First-principles data

| formula | space group | case | theory | remark | specific surface energy [J/m2] |
|---|---|---|---|---|---|
| (100) Pt2ZnGa2 surface | P4/mbm | 3.5 Å film | r²SCAN+SOC | doubtful: it includes the strain energy of another functional's geometry | 1.5 |
| (10-10) La3CoAl3Si2 surface | P-62m | 18.4 Å film | r2SCAN | - | 1.0 |
| (100) Ga5Al7 surface | C2/m | 6.6 Å film | HSE06 | doubtful: it includes the strain energy of another functional's geometry | 0.6 |
| (101) Ta4WMn5 surface | P4/mmm | 11.8 Å film | HSE12 | doubtful: it includes the strain energy of another functional's geometry | 4.1 |
| (010) SrCuCo2F8 surface | Cmmm | 10.8 Å film | r²SCAN+rVV10 | - | 0.5 |
| (100) VCo4Ga3 surface | I4/mmm | 6.0 Å film | r2SCAN | doubtful | 2.0 |
| (100) La3PdGe3 surface | Imm2 | 10.6 Å film | PET-OMat-S (machine-learned potential) | - | 0.9 |
| PdCu3 | I4/mmm | (100) surface, 3.7 Å film | MEAM (force field) | - | 1.4 |
| (100) InGaWO6 surface | P-42_1m | 9.4 Å film | vdW-DF-cx | doubtful: it includes the strain energy of another functional's geometry | 1.1 |
| (001) YIrSn surface | Pnma | 11.9 Å film | HSE12s | doubtful: it includes the strain energy of another functional's geometry | 1.5 |
| (010) WInO4 surface | Cmmm | 7.0 Å film | PBEsol | - | 0.7 |
| (001) MnNiP surface | P4/nmm | 11.6 Å film | HSE06 | doubtful: it includes the strain energy of another functional's geometry | 1.0 |
| (001) FeCoNi3 surface | Cmcm | 6.9 Å film | HISS | doubtful: it includes the strain energy of another functional's geometry | 1.5 |
| Ti3GaC | C2/m | (110) surface, 8.9 Å film | HSE06 | doubtful: it includes the strain energy of another functional's geometry | 2.6 |
| (001) B19 VPt surface | - | 4.7 Å film | HSE06 | doubtful: it includes the strain energy of another functional's geometry | 2.2 |
| (100) BaSn2Ge2 surface | I4/mmm | 9.8 Å film | PBEsol | - | 0.4 |
| (010) PtAuAg2 surface | C2/m | 4.2 Å film | EAM (force field) | - | 1.5 |
| (11-20) Ac2S2Te surface | P-3m1 | 4.8 Å film | PBEsol | - | 0.6 |
| (100) Au3Ag4Sn2 surface | C2/m | 8.9 Å film | r²SCAN+SOC | doubtful: it includes the strain energy of another functional's geometry | 0.8 |
| (110) La4YGa5 surface | P4/mmm | 5.2 Å film | HSE06 | doubtful: it includes the strain energy of another functional's geometry | 0.9 |
| (010) MnFeGe surface | Pmmn | 5.7 Å film | r2SCAN | - | 1.7 |
| RbKSb2S4 | C2 | (100) surface, 19.0 Å film | HSE06 | - | 0.2 |
| Mg2ZrTi | P4mm | (110) surface, 8.4 Å film | LDA | doubtful: it includes the strain energy of another functional's geometry | 1.4 |
| (100) TaNb6Mo2 surface | C2/m | 9.7 Å film | PET-OMat-S (machine-learned potential) | - | 2.6 |
| (010) Y6AsSb5 surface | C2/m | 6.4 Å film | MACE-MPA-0 (machine-learned potential) | - | 1.0 |
| (11-20) divanadium trioxide surface | R-3 | 9.5 Å film | PBEsol | - | 1.2 |
| (100) Zr4PtCu surface | I422 | 6.6 Å film | r²SCAN+SOC | doubtful: it includes the strain energy of another functional's geometry | 1.9 |
| (10-10) Cd6S2Se3Te surface | P31m | 6.4 Å film | LDA | doubtful: it includes the strain energy of another functional's geometry | 0.5 |
| (110) Hf5NbRu4 surface | P4/mmm | 9.1 Å film | HSE06 | doubtful: it includes the strain energy of another functional's geometry | 2.4 |
| Li2Nb2Se3S | P3m1 | (11-20) surface, 5.2 Å film | PBEsol | doubtful: the cell isn't fully relaxed | 1.3 |
| (110) MgZrPtPd surface | F-43m | 11.4 Å film | r2SCAN | - | 1.4 |
| (11-20) SrLaPd2As2 surface | P-3m1 | 6.5 Å film | SevenNet-0 (machine-learned potential) | - | 0.9 |